Calculated properties

| formula | space group | functional | result |
|---|---|---|---|
| triclinic V<sub>2</sub>AgF<sub>12</sub> | P-1, #2 | r²SCAN+rVV10 shifted to the HSE06 gap | threshold energy for direct absorption of 1 per micrometer 3.19 eV; computed absorption onset relative to the band gap 0.17 eV; threshold energy for direct absorption of 10 per micrometer 4.03 eV; absorption coefficient at 589 nm from direct transitions 0.00 per μm; limiting efficiency of a 0.5-micrometre-thick solar cell based on the direct absorption spectrum 0.7 % |
| monoclinic Sn<sub>3</sub>In<sub>8</sub>Ag<sub>2</sub> | C2/m, #12 | r2SCAN | Fermi-level DOS including spin-orbit effects 0.37 per eV per atom |
| orthorhombic Y<sub>2</sub>CaTe<sub>4</sub> | Cmcm, #63 | HSE06 | computed band gap 1.0 eV |
| monoclinic GaInTe<sub>3</sub> | Cc, #9 | r²SCAN+rVV10 | unsigned quadrupole coupling constant (QCC) of Ga 16.5 MHz; highest nuclear quadrupole resonance frequency of gallium 8.39 MHz |